Q: What does r²SCAN give for Mn-doped Cu Σ5 (310)[001] symmetric tilt grain boundary (fcc) (replacing Cu at the most compressed boundary site, coverage of one solute atom per 0.81 nm²) (remark: this method missed its lab check)?
A: The segregation energy from a substitutional site in bulk Cu (negative if bound) is 0.20 eV.

Q: What does GGA-PBEsol give for Ti at the coincidence interface of Cu(111) with Ti(0001) (interfacial solute density of one atom per 0.66 nm², 4:3 surface cells in coincidence at 30°, titanium layer strained by -0.6% and -0.6%) (remark: not checked against measurements; an idealized interface, with no sites tried inside the Ti)?
A: The segregation energy from a substitutional site in bulk Cu (negative if bound) (most stable site) is -0.08 eV.

Task: estimate the r²SCAN result for Zn at the coincidence interface of Cu(111) with bcc Ta(110) (substituting on the most compressed Cu site, one solute atom per 0.78 nm², matched at 14:10 surface cells, rotated by 10.2°, Ta strained by 3.1% and -2.7%) (remark: not checked against measurements; an idealized interface, with no sites tried inside the Ta).
Answer: segregation energy from a substitutional site in bulk Cu (negative if bound) 0.03 eV

Task: estimate the r²SCAN result for Ti at the coincidence interface of Cu(111) with Si-terminated 3C-SiC(111) (one solute atom per 0.72 nm², matched at 13:9 surface cells, rotated by 13.9°, SiC strained by -1.4% and -1.4%) (remark: not checked against measurements; an idealized interface, with no sites tried inside the SiC).
Answer: segregation energy from a substitutional site in bulk Cu (negative if bound) (most stable site) -0.95 eV

Task: estimate the r²SCAN result for tin segregated at the Cu(111)∥Al-terminated wz-AlN(0001) coincidence interface (Γ = 1/0.72 atoms/nm², 13:9 interface supercell, twisted by 13.9°, AlN lattice strained -2.2% and -2.2%) (remark: not checked against measurements; an idealized interface, with no sites tried inside the AlN).
Answer: segregation energy from a substitutional site in bulk Cu (negative if bound) (most stable site) -0.39 eV

Task: estimate the r2SCAN+rVV10 result for Mn at the coherent Cu(111)/bilayer h-BN interface (Γ = 1/0.66 atoms/nm², 1:1 interface supercell, twisted by 0°, BN lattice strained 0.7% and 0.7%) (remark: not checked against measurements; an idealized interface, with no sites tried inside the BN).
Answer: segregation energy from a substitutional site in bulk Cu (negative if bound) (most stable site) -0.09 eV

Q: What does r²SCAN give for S at the coincidence interface of Cu(111) with Ru(0001) (substituting on the most open Cu site, one solute atom per 0.72 nm², matched at 13:12 surface cells, rotated by 16.1°, Ru strained by -2.7% and -2.7%) (remark: not checked against measurements; an idealized interface, with no sites tried inside the Ru)?
A: The segregation energy from a substitutional site in bulk Cu (negative if bound) is -0.54 eV.

Task: estimate the r²SCAN result for Sn at the coincidence-site-lattice (CSL) interface of Cu(111) and trigonal Ta2N(0001) with Ta termination (Γ = 1/0.72 atoms/nm², 13:9 interface supercell, twisted by 13.9°, Ta2N lattice strained -1.2% and -1.2%) (remark: not checked against measurements; an idealized interface, with no sites tried inside the Ta2N).
Answer: segregation energy from a substitutional site in bulk Cu (negative if bound) (most stable site) -0.26 eV